Calculated properties

* K3LiCr2O8 in P-3m1: DFT (PBE) (remark: doubtful) hole mass (harmonic mean over directions) 2.707 m_e